Simulation summary

(10-14) ScHfN2 surface in R-3m | r2SCAN | work function Φ 1.92 eV